Calculated properties

amorphous GaZnO_x (Ga/Zn = 2/1), O atom (neighbours Ga at 1.90 Å (which has 4 O), Ga at 1.92 Å (4 O), Zn at 2.02 Å (4 O), Zn at 2.23 Å (5 O); 2.69 Å from the defect) at an O vacancy holding one H (charge +1; as H on metal; the missing O was bonded to 2 Ga and 1 Zn; nearest metals Ga at 1.8 Å, Zn at 2.2 Å, Ga at 2.8 Å, Ga at 3.1 Å and Ga at 3.3 Å)
functional: HSE06 ΔSCF on r2SCAN geometries
remark: not checked against measurements; a learned potential made the glass; without the cell's charged background, about 0.2 eV higher per unit of positive charge
XPS chemical shift ΔEb of the O 1s level relative to its mean in the defect-free film: 0.79 eV

am-InGaZnO4, O atom (neighbours Ga at 1.87 Å (which has 4 O), Zn at 1.89 Å (4 O), Zn at 1.96 Å (4 O); 2.54 Å from the defect) at an O vacancy (charge 0; the missing O was bonded to 1 In and 3 Zn; nearest metals In at 1.6 Å, Zn at 1.8 Å, Zn at 2.2 Å, Zn at 2.6 Å and In at 3.2 Å)
functional: HSE06 ΔSCF on r2SCAN geometries
remark: not checked against measurements; a learned potential made the glass
XPS chemical shift ΔEb of the O 1s level relative to its mean in the defect-free film: -0.45 eV

(2×1)-reconstructed Si(100) surface with each dimer atom capped by one F, O atom (in C2H4O2; bonded to C, and to Si of the surface) of reacted acetic acid (inserted into a surface Si-Si bond), surface coverage 0.85 nm⁻²
functional: r2SCAN ΔSCF on r2SCAN+rVV10 geometries
remark: not checked against measurements; other products may be lower
O 1s XPS chemical shift referenced to the O atom bonded to C in the free AcOH molecule: -0.17 eV
ΔBE_initial(O 1s) vs. O bonded to C in AcOH(g): 2.46 eV
final-state contribution to the O 1s core-level shift relative to O bonded to C in gas-phase AcOH: -2.63 eV

monoclinic HfO2 [P21/c], (Si_Hf–V_O) defect complex, charge 0, on the O site with 3 Hf at 2.04 to 2.14 Å, atom: O with 1 Si at 1.70 Å and 2 Hf at 2.11 to 2.20 Å, 1.7 Å from the defect
functional: r2SCAN ΔSCF
remark: such values missed their lab check
O 1s core-level shift relative to the same site in the perfect crystal: 0.51 eV
O 1s core-level binding energy shift relative to the average over O sites in the perfect crystal: 0.27 eV
initial-state O 1s binding-energy shift with respect to the corresponding site in the pristine crystal: 0.37 eV
final-state contribution to the O 1s core-level shift relative to the same site in the perfect crystal: 0.14 eV

α-quartz SiO2 [P3221], N on O's site next to a vacancy of O, charge -1, atom: O with 2 Si at 1.61 to 1.67 Å, 2.5 Å from the defect
functional: HSE06 ΔSCF on r2SCAN geometries
remark: such values missed their lab check
O 1s BE shift vs. pristine crystal: -1.71 eV

monoclinic HfO2(001) slab supported on non-crystalline SiO2, O atom (bonded to 1 Si at 1.61 Å and 1 Hf at 1.98 Å with an angle of 124°; 3.6 Å from the defect's centre; 0.1 Å into the amorphous SiO2 from the interface) at an O vacancy (charge -2; 1.8 Å into the monoclinic HfO2 from the interface) in a stack
functional: PBEsol ΔSCF on HSE06 geometries
remark: atoms' shifts narrowly missed their lab check; one small model of the interface; includes this model's interface dipole
EB(O 1s) − mean EB(O 1s, interior of defect-free monoclinic HfO2): -0.39 eV
initial-state contribution to the O 1s core-level shift relative to the average line inside defect-free monoclinic HfO2: -1.00 eV
final-state component of the O 1s CLS vs. the mean line in the interior of pristine m-HfO2: 0.61 eV

a-HfO2 on monolayer WS2, O atom (bonded to 4 Hf at 2.11 to 2.43 Å; 3.1 Å into the amorphous HfO2 from the interface) in a stack
functional: r2SCAN ΔSCF on HSE06+D3(BJ) geometries
remark: atoms' shifts narrowly missed their lab check; one small model of the interface
O 1s BE shift (reference: mean peak position inside the amorphous HfO2 film): 0.02 eV

clean (0001) surface of ruthenium, O atom (in CO; bonded to C) of reacted CoCp(CO)2 (split into C6H5CoO (on Ru) and CO (on Ru)), surface coverage 0.99 nm⁻²
functional: PBEsol ΔSCF on r2SCAN+rVV10 geometries
remark: not checked against measurements; other products may be lower
core-level O 1s binding-energy shift (relative to O bonded to C in gaseous CoCp(CO)2, after adding the adsorbate-free surface's work function): -2.05 eV

F-terminated amorphous Al2O3 (7.2 F nm⁻²), O atom (bonded to C) of intact adsorbed CO, surface coverage 0.90 nm⁻²
functional: PBEsol ΔSCF on r2SCAN+rVV10 geometries
remark: not checked against measurements; one small patch, and a learned potential made the glass; the surface is metastable, as it has a lower form; less sure, as electrons probably drifted into a level that the hole pulls down
O 1s XPS chemical shift referenced to the O atom bonded to C in the free CO molecule: -0.16 eV

amorphous Ga2O3, O atom (neighbours Ga at 1.89 Å (which has 5 O), Ga at 1.89 Å (3 O), Ga at 1.92 Å (6 O); 2.79 Å from the defect) at interstitial H (charge -1; as H on metal; nearest metals Ga at 1.6 Å, Ga at 2.4 Å, Ga at 2.6 Å, Ga at 2.9 Å and Ga at 2.9 Å)
functional: HSE06 ΔSCF on r2SCAN geometries
remark: not checked against measurements; a learned potential made the glass; the structure isn't a minimum in HSE06; usually not the lowest form at this charge; without the cell's charged background, about 0.2 eV higher per unit of positive charge
XPS chemical shift ΔEb of the O 1s level relative to its mean in the defect-free film: -0.47 eV

a-Al2O3/β-Ga2O3(-201), O atom (bonded to 3 Al at 1.76 to 2.08 Å; 4.8 Å from the defect's centre; 3.5 Å into the amorphous Al2O3 from the interface) at an O vacancy (charge 0; 5.4 Å into the amorphous Al2O3 from the interface) in a stack
functional: PBEsol ΔSCF on HSE06 geometries
remark: atoms' shifts narrowly missed their lab check; one small model of the interface; the glass has partly ordered
ΔEB(O 1s) relative to the same atom in the defect-free system: -0.07 eV
initial-state O 1s binding energy shift relative to the same atom in the defect-free structure: 0.04 eV
O 1s chemical shift due to final-state effects, relative to the same atom in the defect-free system: -0.11 eV

rutile SnO2 [P42/mnm], (In_Sn–H_i) defect complex, charge 0, atom: O with 2 Sn at 2.02 to 2.03 Å and 1 In at 2.14 Å, 2.1 Å from the defect
functional: PBEsol ΔSCF on r2SCAN geometries
remark: such values missed their lab check
O 1s BE shift vs. pristine crystal: -0.43 eV